Calculated properties

## orthorhombic SeOH₂ in Pca2₁, no. 29, at 6 GPa
r2SCAN+D3(BJ) results
remark: doubtful
hole mass (harmonic mean over directions): 1.279 m_e